First-principles data

When Al<sub>4</sub>BAs<sub>3</sub>Sb<sub>2</sub> (R3m) is calculated with N12 (remark: doubtful: it includes the strain energy of another functional's geometry), the formation energy per atom is 0.06 eV per atom. We ran r²SCAN on Y2Rh4AlGa3 (Amm2) and found that its formation energy per atom is -0.91 eV per atom. When ZrPtSe<sub>3</sub>Te (P3m1) is calculated with HSE06+D3(BJ), the formation energy per atom is -0.98 eV per atom. We ran PBEsol on TiNbGe (P4/nmm) and found that its formation energy per atom is -0.57 eV per atom. When Rb<sub>2</sub>LaBiSe<sub>4</sub> (P2/m) is calculated with PET-MAD-S 1.6 (machine-learned potential), the formation energy per atom is -1.50 eV per atom. When Hf<sub>2</sub>TiV<sub>6</sub>Mn<sub>3</sub> (Immm) is calculated with r2SCAN-L (remark: doubtful: it includes the strain energy of another functional's geometry), the formation energy per atom is -0.07 eV per atom. When hafnium germanate (HfGeO<sub>4</sub>) (C222<sub>1</sub>) is calculated with r²SCAN (remark: doubtful: it includes the strain energy of another functional's geometry), the formation energy per atom is -2.55 eV per atom. When lead hafnium oxide (PbHfO<sub>3</sub>) (R3m) is calculated with LDA, the formation energy per atom is -2.83 eV per atom. When MgCdHgS<sub>3</sub> (P3m1) is calculated with PET-OMat-S (machine-learned potential), the formation energy per atom is -0.72 eV per atom. We ran LAK on ZnLa2SiO6 (R-3) and found that its formation energy per atom is -3.18 eV per atom. When CaAl<sub>2</sub>P<sub>2</sub> (R-3m) is calculated with RPA@r2SCAN, the formation energy per atom is -0.91 eV per atom. When TiTaNbMo<sub>3</sub> (Cmm2) is calculated with rev-vdW-DF2, the formation energy per atom is -0.09 eV per atom. We ran RPA@r2SCAN on TiB<sub>3</sub>N<sub>4</sub> (Pm) and found that its formation energy per atom is -0.97 eV per atom. When In<sub>3</sub>AlPSb<sub>3</sub> (R3m) is calculated with MACE-MPA-0 (machine-learned potential), the formation energy per atom is -0.14 eV per atom. We ran TM on In4PAsSb2 (Amm2) and found that its formation energy per atom is -0.06 eV per atom. When Sr<sub>2</sub>WO<sub>5</sub> (C2/c) is calculated with HSE06, the formation energy per atom is -2.70 eV per atom. We ran rev-vdW-DF2 on BeZn<sub>2</sub>Te<sub>3</sub> (P3m1) and found that its formation energy per atom is -0.38 eV per atom. We ran PBEsol on YHfPt<sub>4</sub>Al<sub>2</sub> (P-6m2) and found that its formation energy per atom is -1.14 eV per atom. When Al<sub>2</sub>B (P-3m1) is calculated with r2SCAN+SOC, the formation energy per atom is 0.01 eV per atom. When RbCaSbCl<sub>6</sub> (P312) is calculated with r2SCAN+rVV10, the formation energy per atom is -1.92 eV per atom. We ran r2SCAN+rVV10 on NiAg<sub>8</sub> (I4/mmm) and found that its formation energy per atom is 0.09 eV per atom. When Cu<sub>2</sub>AlGaSe<sub>2</sub>Te<sub>2</sub> (C2) is calculated with PBEsol, the formation energy per atom is -0.37 eV per atom. When BaPdTe (I4<sub>1</sub>md) is calculated with N12, the formation energy per atom is -1.10 eV per atom. When dicobalt silicide (Co<sub>2</sub>Si) (Fm-3m) is calculated with r²SCAN, the formation energy per atom is -0.04 eV per atom. Experiment gives Co2Si (Pnma) a formation enthalpy of -114 kJ/mol (298 K). We ran r²SCAN on HfZrNbN2 (R3m) and found that its formation energy per atom is -1.48 eV per atom. We ran SevenNet-l3i5 (machine-learned potential) on BaGeF<sub>4</sub> (P4/mmm) and found that its formation energy per atom is -2.91 eV per atom. When Mo<sub>2</sub>B<sub>3</sub> (Imm2) is calculated with RPA@r2SCAN, the formation energy per atom is -0.37 eV per atom. When LiNbS<sub>3</sub> (Amm2) is calculated with HSE06 (remark: doubtful: it includes the strain energy of another functional's geometry), the formation energy per atom is -0.88 eV per atom. When Zr<sub>4</sub>CuPd<sub>3</sub>Al<sub>4</sub> (P2/m) is calculated with PBEsol, the formation energy per atom is -0.67 eV per atom. We ran PBEsol on Hg<sub>3</sub>Zn<sub>4</sub>Se<sub>7</sub> (R3) and found that its formation energy per atom is -0.46 eV per atom. When Co<sub>2</sub>PdAl<sub>3</sub> (P-3m1) is calculated with PBEsol, the formation energy per atom is -0.66 eV per atom. When MgZnPbSnTe4 (P2/m) is calculated with PBEsol, the formation energy per atom is -0.38 eV per atom.